reaction MoCp(CO)2(NO)* + O* → Mo(CO)2(NO)* + cyclo[CH(O)CHCHCHCH]* on Mo(110) precovered with 4.6 O per nm², lateral cell area: 1.75 nm² | optB88-vdW//rev-vdW-DF2 (remark: the same calculation in rev-vdW-DF2 missed its lab check on clean surfaces' barriers; only an estimate, as no saddle converged; further bonds break past the saddle) | activation energy relative to the separately adsorbed reactants 4.48 eV